DFT results

Formula; Space group; Case; Theory; Remark; Result
amorphous indium gallium zinc oxide with an atomic ratio of In:Ga:Zn = 4:2:3; -; O atom (bonded to 1 In, 1 Ga and 1 Zn at 1.81 to 2.14 Å), melt-quench model no. 4, without defects; r²SCAN with semicore states; "such values missed their lab check; a learned potential made the glass"; ¹⁷O quadrupolar coupling constant C_Q 4.44 MHz
amorphous InGaZnO4 (cooled at 3 K/ps); -; -; HSE06 hybrid DFT; a learned potential made the glass; "relative contribution of In orbitals to the top valence state 2 %; relative contribution of Ga orbitals to the top valence state 1 %; relative contribution of Zn orbitals to the top valence state 12 %; relative contribution of O orbitals to the top valence state 85 %"
diniobium nitride (Nb₂N); P3̄1m, #162; Coᵢ migration; RPBE on r²SCAN geometries; "not checked against measurements; a lower path may be missing"; "activation energy for migration within the (001) plane 1.30 eV; upper bound on the migration barrier for three-dimensional diffusion 2.04 eV; highest saddle-point energy along the Co diffusion path relative to bulk Co 4.69 eV"
α-quartz SiO2; P3221; Sn on Si's site next to a vacancy of O, net spin 1 μB at charge +1 and 0 μB at charge 0; DD-r²SCAN; "one charge is never the lowest (negative U); such values missed their lab check"; "vertical emission energy for recombination of a conduction band electron with the defect in charge state +1 4.48 eV; vertical photoionization energy for electron emission from charge state 0 9.53 eV; vertical photoluminescence energy for hole capture at charge 0 1.05 eV; vertical photoionization energy for hole emission from charge state +1 6.11 eV"
gas-phase reaction HMe-amd → CH3NC(CH3)NH + CH3; -; HMe-amd: N,N'-dimethylacetamidine; a collision-limit estimate on ωB97M(2)//PBE0-D3(BJ) with Lindemann falloff; not checked against measurements; log10(k_max / s⁻¹) at 300 °C in 100 Pa N₂, with k_max an upper bound on the rate constant -12.1
O-transfer step from adsorbed OOH to the Ir(111) surface, OOH* → OH* + O*; -; -; optB88-vdW//rev-vdW-DF2; not checked against measurements; reaction energy with each species adsorbed separately -2.56 eV
an extra In atom in hydrogenated amorphous silicon, with 10% H; -; charge +1, mean over cells; DD-PBE0 on r²SCAN geometries; "not checked against measurements; a learned potential made the glass; an electronic state is unsure; a lower path may be missing; a saddle is unconfirmed; may be too low, as a lower state was found"; energy barrier to migrate 10 Å from the most stable site 2.48 eV
gaseous GeOBr2; -; name: dibromooxogermanium; ωB97M-V without VV10//ωB97X-D3(BJ); not checked against measurements; mean static electronic polarisability 11.3 Å3
a-Ga₂O₃; -; "O atom (bonded to 3 Ga; 3.23 Å from the defect) at interstitial H (charge +1; as a hydroxyl; nearest metals Ga at 2.2 Å, Ga at 2.3 Å, Ga at 2.6 Å, Ga at 2.9 Å and Ga at 2.9 Å)"; r2SCAN meta-GGA; "such values missed their lab check; a learned potential made the glass; includes a lasting rearrangement of the glass"; "¹⁷O quadrupolar coupling constant C_Q 6.21 MHz; electric field gradient asymmetry parameter 0.12"
the aqueous cleavage of the Si-N bond of Si(SiH3)(NH2)2-NHSiH3 (a cluster model of silicon-rich nitride) by F⁻; -; 3 further explicit waters, etchant at 1 mol/L, associative path; r²SCAN-D4/SMD//B3LYP-D4; "this method missed its lab check; the change with temperature is unreliable; the vibrations don't confirm a saddle; ωB97M-V's Si-N barriers are far below those from measured etch rates"; log10(k_Eyring/s⁻¹) per bond at 80 °C with 1 mol/L etchant 0.9
elementary step HCHO* → HCO* + H* on the Ru/Si-terminated (110) surface of RuSi in the CsCl structure type; -; -; rev-vdW-DF2; this method missed its lab check; "activation barrier relative to the adsorbed reactant 0.53 eV; apparent activation energy relative to the gas-phase reactant -0.43 eV"
aqueous conversion of [Cd(HO2)(H2O)5]⁺ (octahedral, singlet, ligand bound by 1 O, protonated at O) to [Cd(H2O2)(OH)(H2O)5]⁺ (capped octahedral, singlet, ligand bound by 1 OH, protonated at O and coordinated O); -; "balanced by liquid water; ligand, in any protonation state: peroxide"; ωB97M-V/SMD//B3LYP-D4 with 12 explicit outer waters and a learned potential's vibrations; "not checked against measurements; unsure by about 10 kJ/mol"; standard Gibbs free energy change at 25 °C 25.0 kJ/mol
(112̄0) 180° domain wall in wurtzite CdS; -; armchair IDB; r²SCAN+rVV10; -; "avg. Cd bond length, mid-domain 2.534 Å; Cd mean bond length (domain wall) 2.538 Å; avg. Cd bond length, DW migration TS 2.527 Å"
Al(C₂H₅)₃Cl + RhCl₂ → Al(C₂H₅)₂Cl + Rh(C₂H₅)Cl₂ reaction with all species adsorbed on Al/Rh-terminated RhAl(110); -; -; optB88-vdW//rev-vdW-DF2; "the same calculation in rev-vdW-DF2 missed its lab check; the saddle is only one stage's, and another may be higher; DFT didn't follow the whole path"; activation energy relative to the separately adsorbed reactants 0.75 eV
silicon (Si); -; Te_Si-Fᵢ, ground-state configuration in each charge state; r2SCAN meta-GGA; one charge would lose its carrier to a band; "(0/+1) level relative to the valence band maximum 0.81 eV; rate of change with pressure of E_T − E_V for the (+1/0) level -12 meV/GPa; pressure coefficient of the energy separation from the (+1/0) level up to the CBM -6 meV/GPa"
elementary step SiI₂N(C(CH₃)(NCH₃))(CH₃)* → SiI₂* + Me-amd* on the silicon-terminated (111) surface of CoSi₂; -; Me-amd: N,N'-dimethylacetamidinate; harmonic transition-state theory on r²SCAN+rVV10//rev-vdW-DF2; the same calculation in rev-vdW-DF2 missed its lab check on barriers; "log10 of the forward rate constant in s⁻¹ at 200 °C 6.0; log10 of the forward rate constant in s⁻¹ at 300 °C 7.1; log10 of the forward rate constant in s⁻¹ at 400 °C 7.9; log10 of the site-normalized backward rate constant in s⁻¹ at unit coverages, 300 °C 6.9"
bare anatase TiO2(101); -; etch step CHF3(g) → CHF2 (on 1 O and 1 Ti) + F (on 1 Ti) (CHF3 breaking its C-F bond), 1.16 nm² cell; ωB97M-V//r²SCAN+rVV10; not checked against measurements; "activation energy E_a, referenced to the adsorbed state 1.74 eV; transition-state energy relative to the separated reactants 1.23 eV; reverse barrier 2.53 eV; max_(i<j) (E_j − E_i) along the reaction path 1.74 eV"
gas-phase ion-pair formation e⁻ + ZnMe(dmae) → ZnMe⁻ + dmae⁺ (rearranged) + e⁻; -; dmae: 2-dimethylaminoethoxo; ωB97M-V//ωB97X-D3(BJ); not checked against measurements; minimum energy thermochemically required for the reaction at 0 K 8.23 eV
4H-silicon carbide; -; Bᵢ center, 4H polytype, charge +1, C3v symmetry, atom: the defect's B, with 3 C and 6 Si as neighbours; r2SCAN meta-GGA; -; "Einstein wavenumber ν̃_E in the stiffest direction with the remaining atoms held fixed 554 cm⁻¹; second-highest vibrational wavenumber from the single-atom partial Hessian (all other atoms frozen) 553 cm⁻¹; Einstein wavenumber along the softest principal axis (all other atoms fixed) 527 cm⁻¹"
oxygen interstitial defect in amorphous In-Ga-Zn oxide of metal composition In:Ga:Zn = 1:4:1; -; peroxide dumbbell when relaxed at charge 0, O–Ga 1.92/1.95 Å at one end, O–Ga 2.03 Å and O–Zn 2.06 Å at the other; HSE06 (relaxed in HSE06); "a learned potential made the glass; not checked against measurements, and a related check on crystals missed; the RPA puts such levels lower in energy; one site in one model"; (-2/0) level's depth below the conduction band minimum 1.01 eV
bare NiSi(010), in the setting Pnma, whose b is the shortest axis; -; "surface Ni atom (bonded to 4 Si, and to N of the adsorbate; 0.2 Å above the adsorbate-free surface's top heavy atom) beside intact adsorbed NF3, coverage 0.89 per nm²"; PBEsol ΔSCF on r²SCAN+rVV10 geometries; "its lab check passed, but had no case like this; the thin slab distorts; the surface is metastable, as it has a lower form; its calibration, in a metal, may not carry over; at best metastable, as a reacted form is lower"; Ni 2p3/2 BE (vs. E_F, one-point calibration to experiment) 853.00 eV
amorphous Al2O3 with 7.2 OH per nm²; -; "reaction O-H* + MoO2Cl2 → O-MoO2Cl* + HCl at a full inhibitor layer of benzotriazole (bound by benzotriazole + OH* → C6H4N3* + H2O; 3.6 per nm²), less one molecule per cell,, 1.11 nm² cell, gas at 10 Pa"; transition-state theory on ωB97M-V//r²SCAN+rVV10; "not checked against measurements; one patch of a glass that a learned potential made; the slab has a lower form; with estimated vibrations"; "Arrhenius activation energy E_a with the adsorbed state as initial state, T = 400 °C 1.05 eV; common logarithm of the forward reaction rate coefficient (per second, from the adsorbed state) at 400 °C 5.4; log10 of the rate constant of the reverse reaction in s⁻¹ at 400 °C 11.0; log10 of the reaction probability at 400 °C -3.5"
gas-phase dissociative ionization e⁻ + AlMe(NH3) → AlMe⁺ + NH3 + 2 e⁻; -; -; ωB97M-V//ωB97X-D3(BJ); not checked against measurements; minimum energy thermochemically required for the reaction at 0 K 8.12 eV
threefold-coordinated Si defect (bonded to three Si) to which Cl is added, near the interface of Al₂O₃ on (001)-oriented Si; -; 0.9 Å deep in Si, interface 1, top Al₂O₃/Si(001) interface; TASK; "one site in one model; one charge is only metastable; a lower structure may be missing; the passivant doesn't stay bonded at the defect; the defect moves or rebonds away from this site; the same calculation in HSE06 missed its lab check"; (-1/-2) charge transition level above the Si VBM 1.14 eV
tetragonal rutile tin dioxide; -; Al_Sn center, charge 0, spin 1/2, about C2v symmetry, nucleus: Sn with 6 O at 2.03 to 2.21 Å, 2.21 Å from the atom with the most spin, mean of 2 alike; PBEsol on HSE06 geometries; the isotropic part lacks core polarization; "isotropic ¹¹⁹Sn hyperfine coupling constant A_iso 138 MHz; anisotropic ¹¹⁹Sn hyperfine coupling constant b (A∥ = a + 2b) 4.25 MHz"
gallium arsenide (GaAs); -; Nᵢ center; HSE06 hybrid DFT; "a lower state may be missing; a charge may not be stable; this method missed its lab check"; highest thermodynamically stable charge state 1 e
isolated AlN(0001) slab of 6 cation planes built from the P6_3mc wurtzite phase; -; 2×2 supercell, 2 F⁻ adsorbed on the positive surface and as many H⁺ on the negative surface per 33 Å² cell; r²SCAN on r²SCAN+rVV10 geometries; "not checked against measurements; includes the effect of the field from its faces' net charge"; "surface excess energy per unit area relative to the parent crystal and gaseous HF at 0 K, averaged over both sides 0.788 J m-2; excess energy over bulk wurtzite (space group P63mc) and isolated HF at 0 K 136.6 meV per cation; ΔE per surface charge pair added by HF uptake, vs. the bare slab (negative if favorable) -6.329 eV"
elementary step Al(C₂H₅)Br* + * → Al(C₂H₅)* + Br* on Al₃Ta(110) with Al termination; -; -; optB88-vdW//rev-vdW-DF2; this method puts whole depositions too far uphill; reaction energy with each species adsorbed separately 0.40 eV
F₂ on θ-TaN(0001), clean Ta-terminated slab; -; coverage 1.12 per nm², reacted: split into 2 × F (on Ta), 1 F-F bond opened; vdW-DF2; "the same calculation in r2SCAN+rVV10 missed its lab check; the surface is metastable, as it has a lower form"; E_ads for reactive adsorption from the gas phase (negative if exothermic) -9.79 eV
cyclo-CH₂CH₂CH₂CH₂CHCH adsorption structure on Ru(101̄5); -; -; RPBE//rev-vdW-DF2; the same calculation in rev-vdW-DF2 missed its lab check on binding energies; "ΔG_ads (harmonic approximation, 200 °C, 10 Pa) 0.62 eV; ΔG_ads (harmonic approximation, 300 °C, 10 Pa) 0.88 eV; ΔG_ads (harmonic approximation, 400 °C, 10 Pa) 1.14 eV"
free-standing (101) slab of polar orthorhombic (Pca21) HfO₂ with 8 cation layers; -; bulk P along [001], 3 surface oxygen per face per 36 Å² cell replaced, each by 2 fluorine atoms; r²SCAN+rVV10; "not checked against measurements; it may have no barrier to the lower form; only metastable"; interplanar spacing of cation planes 7 and 8, indexed from the surface the polarization points toward 1.838 Å
amorphous In-Ga-Zn oxide (In:Ga:Zn = 2:1:1); -; metal atom (of those within 4 Å) whose 1s level changes most at an O vacancy (charge +2); HSE06 ΔSCF on r²SCAN geometries; "not checked against measurements; a learned potential made the glass; some sites include a lasting rearrangement of the glass"; "site-to-site variation (1σ) in the Ga 2p core-level shift across the 4 sites where the atom in question is Ga 0.54 eV; site-to-site variation (1σ) in the In 3d core-level shift across the 13 sites where the atom in question is In 0.44 eV"